bare Cu(111), surface Cu atom (bonded to 9 Cu, and to Si of the adsorbate; 0.1 Å below the adsorbate-free surface's top heavy atom; one of 2 alike) beside the adsorbed product of the step SiH2* → SiH* + H* (earlier: SiH4 dissociates at its bond to H, then the fragment gives H to the face), coverage 1.14 per nm² by RPBE ΔSCF on r2SCAN+rVV10 geometries (remark: its lab check passed, but had no case like this; the product may have lower forms) → core-level Cu 2p3/2 binding energy (from the Fermi level, calibrated to one measured line) 933.10 eV, core-level Cu 2p3/2 binding-energy shift (relative to the substrate's own line) 0.29 eV